Computed values

Q: What does LDA give for Cu2Ca3O5 (Immm, #71) (ε_biax = -1% in the (010) plane)?
A: The mean density of states in a window of roughly ±0.2 eV centred on E_F is 0.222 states/eV per atom.

Task: estimate the r2SCAN result for CoFeVTi (F-43m, #216) (ε_biax = -0.8% in the (001) plane).
Answer: mean density of states in a window of roughly ±0.2 eV centred on E_F 0.770 states/eV per atom, average electron speed at the Fermi level 2.676 10⁵ m/s, spin polarization around the Fermi energy 62.52 %, max. atomic spin moment m_s 1.508 μB, elastic strain energy 1.718 meV atom⁻¹ and average in-plane stress (tensile positive) -2.479 GPa

Q: What does PBEsol give for TaMo8 (I4/mmm) (+1.5% biaxial strain in the (100) plane, other dimensions held)?
A: The mean density of states in a window of roughly ±0.2 eV centred on E_F is 0.571 states/eV per atom, the elastic strain energy is 12.94 meV atom⁻¹ and the average in-plane stress (tensile positive) is 8.924 GPa.

Task: estimate the optPBE-vdW result for Nb3GaN (Cmcm) (-0.8% biaxial strain in the (001) plane).
Answer: mean density of states in a window of roughly ±0.2 eV centred on E_F 0.498 states/eV per atom